Q: What does r²SCAN+rVV10 give for Fe$_{5}$Co$_{4}$Ni [P4/m] (remark: doubtful: it includes the strain energy of another functional's geometry)?
A: The energy of formation is -0.2 eV/atom.

Task: estimate the mBEEF result for V$_{3}$Cr$_{3}$W$_{2}$ [R$\bar{3}$m] (remark: doubtful: it includes the strain energy of another functional's geometry).
Answer: energy of formation 0.0 eV/atom

Task: estimate the WC result for Cs2TaBr6 [P-3m1].
Answer: energy of formation -1.6 eV/atom

Q: What does GGA-PBEsol give for Lu$_{4}$Sc$_{2}$IrO$_{12}$ [P1]?
A: The energy of formation is -3.0 eV/atom.

Q: What does HSE06 give for Sc$_{4}$P$_{3}$S [Cmmm]?
A: The energy of formation is -1.9 eV/atom.

Task: estimate the r²SCAN result for Ti$_{3}$Ru$_{4}$Al [Pmmm].
Answer: energy of formation -0.9 eV/atom

Q: What does GGA-PBEsol give for ZrNi2In5 [I4/mmm]?
A: The energy of formation is -0.2 eV/atom.

Task: estimate the r²SCAN+SOC result for Ba$_{2}$Sr$_{3}$Pd [Immm] (remark: doubtful: it includes the strain energy of another functional's geometry).
Answer: energy of formation -0.2 eV/atom

Task: estimate the MACE-MPA-0 (machine-learned potential) result for tetragonal SrHfO$_{3}$ [I4/mcm].
Answer: energy of formation -3.6 eV/atom
Experiment gives SrHfO3 (monoclinic) a formation enthalpy of -1783.6 kJ/mol, or -3.6972 eV/atom (298 K).

Q: What does N12 give for AgCuIn2TeS3 [Cm]?
A: The energy of formation is -0.3 eV/atom.

Task: estimate the LDA result for CdSn4Te5 [I4] (remark: doubtful: it includes the strain energy of another functional's geometry).
Answer: energy of formation -0.3 eV/atom

Q: What does rev-vdW-DF2 give for a two-dimensional crystal of CoTeI [P2$_{1}$/m] (1 layer thick)?
A: The energy of formation is -0.2 eV/atom.

Task: estimate the HSE06 result for MgLu$_{2}$Ge$_{2}$ [P4/mbm] (remark: doubtful: it includes the strain energy of another functional's geometry).
Answer: energy of formation -0.8 eV/atom

Q: What does HSE06 give for CuCd$_{2}$InS$_{4}$ [I$\bar{4}$2m]?
A: The energy of formation is -0.7 eV/atom.

Q: What does HSE06 give for CrB-type YGe (remark: doubtful: it includes the strain energy of another functional's geometry)?
A: The energy of formation is -1.0 eV/atom.

Q: What does GGA-PBEsol give for ScPdAuZn [F-43m]?
A: The energy of formation is -0.7 eV/atom.

Task: estimate the r²SCAN result for SrCa$_{2}$Ga [P4/mmm].
Answer: energy of formation -0.2 eV/atom

Task: estimate the r²SCAN result for RhNiCu$_{2}$ [C2/m].
Answer: energy of formation 0.1 eV/atom

Task: estimate the HSE06 result for Cs$_{3}$Ag$_{3}$AsP [R3m].
Answer: energy of formation -0.4 eV/atom

Q: What does r²SCAN give for Rb$_{2}$SnI$_{6}$ [P2$_{1}$/c]?
A: The energy of formation is -1.2 eV/atom.

Q: What does PET-OMat-S (machine-learned potential) give for Cs2NbBr2I4 [C2/m]?
A: The energy of formation is -1.2 eV/atom.

Task: estimate the LDA result for CsNa$_{2}$Bi [Pmmn].
Answer: energy of formation -0.5 eV/atom

Task: estimate the r²SCAN result for Ta$_{3}$TiRu$_{2}$Rh$_{2}$Co$_{4}$Al$_{4}$ [Fmm2] (remark: doubtful: it includes the strain energy of another functional's geometry).
Answer: energy of formation -0.7 eV/atom

Q: What does GGA-PBEsol give for 6H-BaFeO$_{3}$ [P6$_{3}$/mmc]?
A: The energy of formation is -2.1 eV/atom.